Calculated properties

At the MACE-MPA-0 (machine-learned potential) level, Hf3TeSe (Cmcm) (remark: doubtful: it includes the strain energy of another functional's geometry) shows a ΔE_mix vs. I4/mmm Hf3Te2 and I4/mmm Hf3Se2 of 11.59 meV atom⁻¹.